Computed values

Formula, Space group, System, Functional, Remark, Result
a-Si2N2O with mixed termination (1.7 NH2 + 3.4 OH + 3.4 NH per nm²), -, "reaction N-H* + AsH3 → N-AsH2* + H2, A = 1.18 nm² per cell", ωB97M-V//r²SCAN+rVV10, r2SCAN+rVV10 missed its lab check on barriers; its edge-sharing tetrahedra may be unusually reactive; one patch of a glass that a learned potential made; the slab has a lower form, activation energy from the adsorbed state 2.39 eV; TS energy relative to separated reactants 2.04 eV
"InGaZnO4:Ce (R3m, 11.1% substitution on the Ga site, [Ce] = 1.4×10²¹ cm⁻³)", -, "crystal with separate Ga and Zn layers, neutral dopants in a periodic supercell, undoped r2SCAN lattice parameters, without SOC", TASK on r²SCAN geometries, "not checked against measurements; one dopant per cell can't show mixed charge states; dopant states pin the Fermi level, so the carrier count is an estimate", free electrons per dopant 0.19
Al in place of Hf paired with a vacancy of O at the 180° domain wall on (110) in polar orthorhombic (Pca21) HfO2, -, "with the tetragonal pattern reversed and the polar layers in register, charge +1, defect at (0, 0, 0) and (0.25, -0.25, 0.25) of the non-polar parent's cell, 3-fold O site, one defect per 73 Å² of wall", LDA on r²SCAN+rVV10 geometries, "not checked against measurements; uncorrected for its images' field, which can attract the wall", "binding energy of the defect to the domain wall, positive for attraction 0.711 eV; energy difference between the two domains (absolute value) 0.000 eV"
beta-silicon nitride, "P63/m, #176", "Y atom occupying a Si lattice site, spin state with total moment 2 μB for defect charge +1 and 1 μB for defect charge 0", hybrid DFT (HSE06), it has rearranged away from the named sites, mass-weighted displacement ΔQ between charge states +1 and 0 1.37 amu^½ Å; largest atomic displacement between the +1 and 0 charge states 0.16 Å
"Ru (0001), bare", -, "reaction Hf(NMe2)4 → C8H23HfN4* + H* (by C-H scission; Hf(NMe2)4 = tetrakis(dimethylamido)hafnium) at a full inhibitor layer of thiophene (bound by thiophene → C4H4S*; 2.5 per nm²), A = 1.57 nm² per cell", rev-vdW-DF2//r²SCAN+rVV10, not checked against measurements, "TS energy relative to separated reactants -0.30 eV; activation energy from the adsorbed state 0.50 eV; shift of the transition-state energy by the inhibitor, inhibited less uninhibited surface, each at its best site 2.54 eV; reaction energy to the adsorbed products, relative to the separated reactants -0.47 eV"
bare (111)-oriented iridium surface, -, "ordered monolayer of the thiol C4H10S (R-SH → RS* + ½ H2, R = butyl)", r²SCAN+rVV10 on rev-vdW-DF2 geometries, "not checked against measurements; a thicker slab probably binds a little more strongly; a small difference, which magnifies errors", differential reaction energy per molecule from 3.93 to 4.49 molecules/nm² (negative = favorable) -1.7 eV; differential reaction energy per molecule from 4.49 to 5.24 molecules/nm² (negative = favorable) -1.3 eV
charge-compensated La/Ce co-doped polar orthorhombic Hf0.5Zr0.5O2 (Pca2_1) with La on 6.25% and Ce on 3.12% of cation sites and vacancies on 1.56% of O sites, -, "0 GPa, Zr15Hf14La2CeO63 quasirandom supercell, single configuration", r²SCAN+rVV10, -, ECN of La 6.7; average bond length of La 2.397 Å; ECN of Hf 6.6; average bond length of Hf 2.130 Å; ECN of Zr 6.6; average bond length of Zr 2.146 Å
the gas-phase reaction MoCl5 + HOSiH2OSiH2OH → Mo(OSiH2OSiH2OH)Cl4 + HCl, -, path: proton relay through the neighboring OH; second reactant: a molecular model of a pair of neighbouring silanols; surface modeled: silica, transition-state theory with Eckart tunneling on PBE0-D3(BJ)//ωB97X-D3(BJ), "not checked against measurements; the direct proton transfer may be lower; overstated, as the saddle lies below the reactants", log10 of the bimolecular rate constant in cm³/(molecule·s) at 100 °C (high-pressure limit) -15.1; log10 of the bimolecular rate constant in cm³/(molecule·s) at 200 °C (high-pressure limit) -15.6; log10 of the bimolecular rate constant in cm³/(molecule·s) at 300 °C (high-pressure limit) -15.8; log10 of the bimolecular rate constant in cm³/(molecule·s) at 400 °C (high-pressure limit) -16.0
gas-phase reaction [Nb(OMe)5]2 → 2 Nb(OMe)5, -, -, PBE0-D3(BJ), not checked against measurements, "dissociation enthalpy ΔH at 298 K 127.5 kJ mol⁻¹; ΔS(298 K, 1 bar) for the reaction 243 J/(mol K)"
α-cristobalite SiO2(101) with 4.9 single silanols per nm², -, "etch step (*O)3SnF + HF(g) + H2O(g) → (*O)2SnF2···*OH + H2O(g) (HF adding across the Sn-O back bond, with H2O as the proton's relay; Sn in place of the reacting Si atom), 1.63 nm² cell", HSE06-D3(BJ)//r²SCAN+rVV10 with a ωB97M-V cluster correction, not checked against measurements, co-adsorption energy of the two reactant molecules (negative if bound) -1.66 eV; relative energy of the separated products (separated reactants = 0) -0.78 eV; energy change on forming the adsorbed products from the separated reactants -1.51 eV; E_des of the gaseous product 0.73 eV
intermediate in the aqueous cleavage of the Si-Si bond of Si(SiH3)(PH2)(OH)-SiH3 (a cluster model of silicon with phosphorus) by HF, -, "3 further explicit waters, etchant at 1 mol/L, associative path; at this point: adduct", ωB97M-V/SMD//B3LYP-D4, -, Wiberg bond index of the Si–Si bond to the leaving group 0.93; charge of the central Si in Knizia's intrinsic atomic orbital scheme 0.86 e; IAO charge on the leaving Si 0.31 e; Wiberg bond index of the newly formed Si–F bond 0.37
gaseous WF5(NH2)⁺, -, "doublet, cation of: amidopentafluorotungsten", ωB97X-D3(BJ), -, shortest W–F bond length (central atom to ligand) 1.789 Å; longest W(center)–F(ligand) distance 1.814 Å; tungsten–nitrogen distance 2.221 Å; smallest F–W–F bond angle 89 °; maximum bond angle θ(F-W-F) 164 °; smallest angle subtended at tungsten by its fluorine and nitrogen neighbours 81 °